Calculated properties

Crystal  Space group  Theory  Result
spinel MgRh2O4  -  r2SCAN  mass density 6.26 g/cm3; energy relative to the most stable decomposition products -7 meV atom⁻¹; atomization energy per atom 4.91 eV per atom
Pt6SbAsTe2  No. 160  r2SCAN  mass density 13.11 g/cm3; energy relative to the most stable decomposition products 51 meV atom⁻¹; atomization energy per atom 4.70 eV per atom; DOS at the Fermi level 0.36 per eV per atom
VWReS6  P63/m  r2SCAN+rVV10  mass density 6.35 g/cm3; energy relative to the most stable decomposition products -2 meV atom⁻¹; atomization energy per atom 5.34 eV per atom
LaCoS  No. 216  r2SCAN  mass density 6.71 g/cm3; energy relative to the most stable decomposition products 882 meV atom⁻¹; atomization energy per atom 4.61 eV per atom